Fe3CoN in #123; DFT (r2SCAN); atomic volume: 11 Å3/atom
ScCoNi3As4 in #11; r2SCAN+rVV10; ΔH_f: -0.5 eV per atom
FeGe2 (iron digermanide) in #140; DFT (PBEsol); magnetic moment: 0.0 μ_B/atom
BaFe2GeSe6 in #90; DFT (r2SCAN); magnetic moment: 0.0 μ_B/atom
LiV2O4 in #74; r2SCAN+U; shear modulus G: 65 GPa; E: 167 GPa
Ge3MoN3 in P63/mmc; DFT (r2SCAN); ρ: 6.29 g/cc; formation energy ΔE_cp relative to the most competing phases: 507 meV atom⁻¹; energy of cohesion: 4.27 eV per atom; density of states at the Fermi level: 0.27 per eV per atom
rutile magnesium difluoride in #136; diffusion Monte Carlo on cohesion (with LDA's fixed nodes, against r2SCAN); ΔE_coh (DMC − DFT): -0.03 eV per atom
Li2NiO2 in #36; r2SCAN+U; ΔH_f: -1.6 eV per atom